Crystal; System; Functional; Remark; Result
wurtzite AlN with Zn on 4.17% of the cation sites and Ta on 2.08% of the cation sites; stress-free, one quasi-random Al45Zn2TaN48 cell, single domain; r²SCAN+rVV10; -; "frozen-ion piezoelectric stress coefficient e33 -0.47 C m⁻²; internal-strain term of e33 2.03 C m⁻²; clamped-ion elastic constant C33 466 GPa"
polar orthorhombic ZrO2 (space group 29) with a cation-site Ce fraction of 6.25%; one Zr30Ce2O64 quasi-random supercell as a single-domain (111) film, equibiaxial strain of -2%, Voigt axes set with 1 on the long axis and 3 on the polarization vector counted from the fluorite structure; r²SCAN+rVV10; -; "frozen-ion piezoelectric stress coefficient e33 0.67 C m⁻²; internal-strain term of e33 -2.97 C m⁻²; clamped-ion elastic constant C33 438 GPa"
polar orthorhombic (Pca21) Hf0.5Zr0.5O2 with Mn on 6.25% of the cation sites and compensating vacancies on 3.12% of the O sites; stress-free, one quasi-random Hf15Zr15Mn2O62 cell, single domain, axis 1 the long one and 3 along the polarization as counted from fluorite; r²SCAN+rVV10; -; "frozen-ion piezoelectric stress coefficient e33 0.57 C m⁻²; internal-strain term of e33 -1.76 C m⁻²; clamped-ion elastic constant C33 421 GPa"
polar orthorhombic (Pca21) ZrO2 with Sc on 3.12% of the cation sites and Cl on 1.56% of the anion sites; stress-free, one quasi-random Zr31ScO63Cl cell, single domain, axis 1 the long one and 3 along the polarization as counted from fluorite; r²SCAN+rVV10; -; "frozen-ion piezoelectric stress coefficient e33 0.64 C m⁻²; internal-strain term of e33 -2.37 C m⁻²; clamped-ion elastic constant C33 412 GPa"
wurtzite GaN with Li on 8.33% of the cation sites and Ta on 8.33% of the cation sites; stress-free, one quasi-random Ga40Li4Ta4N48 cell, single domain; r²SCAN+rVV10; -; "frozen-ion piezoelectric stress coefficient e33 -0.79 C m⁻²; internal-strain term of e33 1.66 C m⁻²; clamped-ion elastic constant C33 422 GPa"
w-ZnO:Cd with Cd at 25% of cation sites; (0001) film, εxx = εyy = -2%, single SQS cell (Zn36Cd12O48), single ferroelectric domain; r²SCAN+rVV10; -; "frozen-ion piezoelectric stress coefficient e33 -0.71 C m⁻²; internal-strain term of e33 1.90 C m⁻²; clamped-ion elastic constant C33 313 GPa"
wurtzite AlN with 8.33% Zn and 8.33% Zr on the cation sublattice; (0001) film, εxx = εyy = 0%, single SQS cell (Al40Zn4Zr4N48), single ferroelectric domain; r²SCAN+rVV10; -; "frozen-ion piezoelectric stress coefficient e33 -0.53 C m⁻²; internal-strain term of e33 2.29 C m⁻²; clamped-ion elastic constant C33 438 GPa"
wurtzite AlN with Ca on 8.33% of the cation sites and Hf on 8.33% of the cation sites; (0001) film at -1% biaxial strain, one quasi-random Al40Ca4Hf4N48 cell, single domain; r²SCAN+rVV10; -; "frozen-ion piezoelectric stress coefficient e33 -0.52 C m⁻²; internal-strain term of e33 2.01 C m⁻²; clamped-ion elastic constant C33 436 GPa"
ZrO2:Y (Pca2₁, 18.8% cation-site substitution, 4.69% of O sites vacant for charge balance); zero external stress, one Zr26Y6O61 SQS supercell, one domain, index 1 for the long axis and 3 for the polar axis, pointing along P relative to fluorite; r²SCAN+rVV10; "the polar phase is strongly distorted; a more distorted form of the stress-free polar phase is lower"; "frozen-ion piezoelectric stress coefficient e33 0.41 C m⁻²; internal-strain term of e33 -0.46 C m⁻²; clamped-ion elastic constant C33 422 GPa"
polar orthorhombic HfO2 (space group Pca2₁); stress-free, single domain, axis 1 the long one and 3 along the polarization as counted from fluorite; r²SCAN+rVV10; -; "frozen-ion piezoelectric stress coefficient e33 0.62 C m⁻²; internal-strain term of e33 -2.02 C m⁻²; clamped-ion elastic constant C33 455 GPa"
Hf-doped wurtzite Zn0.67Mg0.33O with Hf on 2.08% of cation sites and charge-compensating vacancies on 2.08% of cation sites; zero stress, one Zn30Mg16HfO48 special quasirandom structure (SQS), single-domain; r²SCAN+rVV10; -; "frozen-ion piezoelectric stress coefficient e33 -0.41 C m⁻²; internal-strain term of e33 2.34 C m⁻²; clamped-ion elastic constant C33 282 GPa"
polar orthorhombic HfO2 (space group 29) with a cation-site Sn fraction of 25%; zero external stress, one Hf24Sn8O64 SQS supercell, one domain, index 1 for the long axis and 3 for the polar axis, pointing along P relative to fluorite; r²SCAN+rVV10; -; "frozen-ion piezoelectric stress coefficient e33 0.53 C m⁻²; internal-strain term of e33 -3.36 C m⁻²; clamped-ion elastic constant C33 447 GPa"
ZrO2:Y (Pca2₁, 6.25% cation-site substitution, 1.56% of O sites vacant for charge balance); one Zr30Y2O63 quasi-random supercell as a single-domain (001) film, equibiaxial strain of +2%, Voigt axes set with 1 on the long axis and 3 on the polarization vector counted from the fluorite structure; r²SCAN+rVV10; -; "frozen-ion piezoelectric stress coefficient e33 0.56 C m⁻²; internal-strain term of e33 -2.64 C m⁻²; clamped-ion elastic constant C33 397 GPa"
wurtzite GaN with 16.7% Ca and 16.7% Si on the cation sublattice; zero stress, one Ga32Ca8Si8N48 special quasirandom structure (SQS), single-domain; r²SCAN+rVV10; functionals disagree widely; "frozen-ion piezoelectric stress coefficient e33 -0.74 C m⁻²; internal-strain term of e33 1.48 C m⁻²"
w-AlN:Dy with Dy at 4.17% of cation sites; zero stress, one Al46Dy2N48 special quasirandom structure (SQS), single-domain; r²SCAN+rVV10; -; "frozen-ion piezoelectric stress coefficient e33 -0.45 C m⁻²; internal-strain term of e33 2.02 C m⁻²; clamped-ion elastic constant C33 456 GPa"
polar orthorhombic (Pca21) Hf0.5Zr0.5O2 with Mg on 3.12% of the cation sites and compensating vacancies on 1.56% of the O sites; (111) film at +1% biaxial strain, one quasi-random Zr16Hf15MgO63 cell, single domain, axis 1 the long one and 3 along the polarization as counted from fluorite; r²SCAN+rVV10; -; "frozen-ion piezoelectric stress coefficient e33 0.59 C m⁻²; internal-strain term of e33 -1.85 C m⁻²; clamped-ion elastic constant C33 424 GPa"
wurtzite AlN with 8.33% Ca and 8.33% Si on the cation sublattice; (0001) film, εxx = εyy = 0%, single SQS cell (Al40Ca4Si4N48), single ferroelectric domain; r²SCAN+rVV10; -; "frozen-ion piezoelectric stress coefficient e33 -0.44 C m⁻²; internal-strain term of e33 1.96 C m⁻²; clamped-ion elastic constant C33 450 GPa"
polar orthorhombic (Pca21) Hf0.5Zr0.5O2 with La on 6.25% of the cation sites and compensating vacancies on 1.56% of the O sites; (111) film at -3% biaxial strain, one quasi-random Hf15Zr15La2O63 cell, single domain, axis 1 the long one and 3 along the polarization as counted from fluorite; r²SCAN+rVV10; -; "frozen-ion piezoelectric stress coefficient e33 0.61 C m⁻²; internal-strain term of e33 -2.86 C m⁻²; clamped-ion elastic constant C33 464 GPa"
Pca2_1 ZrO2:(Gd,Ga) with 6.25% Gd and 6.25% Ga on the cation sublattice and 3.12% charge-compensating V_O on the O sublattice; zero external stress, one Zr28Gd2Ga2O62 SQS supercell, one domain, index 1 for the long axis and 3 for the polar axis, pointing along P relative to fluorite; r²SCAN+rVV10; functionals disagree widely; "frozen-ion piezoelectric stress coefficient e33 0.54 C m⁻²; internal-strain term of e33 -1.53 C m⁻²"
HfO2:La (Pca2₁, 6.25% cation-site substitution, 1.56% of O sites vacant for charge balance); one Hf30La2O63 quasi-random supercell as a single-domain (111) film, equibiaxial strain of 0%, Voigt axes set with 1 on the long axis and 3 on the polarization vector counted from the fluorite structure; r²SCAN+rVV10; -; "frozen-ion piezoelectric stress coefficient e33 0.58 C m⁻²; internal-strain term of e33 -1.99 C m⁻²; clamped-ion elastic constant C33 435 GPa"
polar o-HfO2 co-doped with cation-site La (3.12%) and anion-site F (1.56%); zero external stress, one Hf31LaO63F SQS supercell, one domain, index 1 for the long axis and 3 for the polar axis, pointing along P relative to fluorite; r²SCAN+rVV10; -; "frozen-ion piezoelectric stress coefficient e33 0.60 C m⁻²; internal-strain term of e33 -2.05 C m⁻²; clamped-ion elastic constant C33 444 GPa"
w-Al0.67Sc0.33N:La with La at 16.7% of cation sites; (0001) film, εxx = εyy = -3%, single SQS cell (Al24Sc16La8N48), single ferroelectric domain; r²SCAN+rVV10; -; "frozen-ion piezoelectric stress coefficient e33 -0.76 C m⁻²; internal-strain term of e33 2.39 C m⁻²; clamped-ion elastic constant C33 348 GPa"
polar orthorhombic (Pca21) ZrO2 with Y on 3.12% of the cation sites, Sc on 3.12% of the cation sites and compensating vacancies on 1.56% of the O sites; stress-free, one quasi-random Zr30YScO63 cell, single domain, axis 1 the long one and 3 along the polarization as counted from fluorite; r²SCAN+rVV10; -; "frozen-ion piezoelectric stress coefficient e33 0.62 C m⁻²; internal-strain term of e33 -2.07 C m⁻²; clamped-ion elastic constant C33 418 GPa"
w-ZnO:Sr with Sr at 8.33% of cation sites; zero stress, one Zn44Sr4O48 special quasirandom structure (SQS), single-domain; r²SCAN+rVV10; -; "frozen-ion piezoelectric stress coefficient e33 -0.64 C m⁻²; internal-strain term of e33 2.01 C m⁻²; clamped-ion elastic constant C33 286 GPa"